formula & space group & functional & result \\
\hline
NaBa$_{14}$GdNi$_{16}$O$_{32}$ & Pm, no. 6 & r²SCAN+U & bulk modulus 68 GPa \\
CuNiS$_4$ & P2$_1$/c, no. 14 & r2SCAN & largest atomic moment 1.21 μB; magnetisation 0.00 T; size of the spin polarisation at Fermi level 0.00 %; lead of parallel spins over the best other order -28 meV per magnetic atom \\